Computed values

## C₂H₆Hg [#14], 2 GPa
rVV10 results
remark: doubtful
hole mass (harmonic mean over directions): 1.607 m_e

## TiNiZn₅ [#123], +2.4% (001) biaxial strain, out-of-plane dimension fixed
r²SCAN results
remark: doubtful
energy relative to the unstrained cell: 10.41 meV/atom

## Pb₇Se₃Te₄ [#166], uniaxial [0001] strain of +0.8%
r²SCAN results
volume: 32.6 Å³/atom

## Y₄PdPtAl₂ [#25]
GGA-PBEsol results
formation energy: -0.72 eV/atom

## Al2Ga2N3As [P3m1], -3.6% uniaxial strain along [0001]
OFR2 results
density of states within about 0.2 eV of the Fermi level: 0.083 states/eV per atom
energy relative to the unstrained cell: 11.23 meV/atom
uniaxial stress, positive in tension: -7.965 GPa

## LaMn2SiGeC [P4mm]
GGA-PBEsol results
volume: 13.9 Å³/atom

## Sr₂Co₂CP₂ [#12]
PET-OMat-S (machine-learned potential) results
bulk modulus: 75 GPa

## CrPd₃ [#139], biaxial ε∥ = -0.8%, (001) plane
rMS-RPBEl results
volume: 14.6 Å³/atom